{"formula": "BaNb2O6", "sg": "C2221", "case": "(112) surface", "xc": "DFT-r2SCAN", "surface energy [J/m²]": 1.00}
{"formula": "WNbC2(10-13)", "sg": "P63/mmc", "xc": "DFT-r2SCAN", "surface energy [J/m²]": 2.00}